DFT results

[ωB97X-D3(BJ)] reactant-complex minimum on the gas-phase potential energy surface for the protolysis NbBr5 + CH3CH(CH3)OH → Nb(CH3CH(CH3)O)Br4 + HBr, singlet: Nb-Br distance (bond that the reaction breaks) = 2.49 Å, Nb-Br Mayer bond order (bond that the reaction breaks) = 1.10, H-O distance (bond that the reaction breaks) = 0.97 Å, H-O Mayer bond order (bond that the reaction breaks) = 0.92, Nb-O distance (bond that the reaction forms) = 2.27 Å, Nb-O Mayer bond order (bond that the reaction forms) = 0.30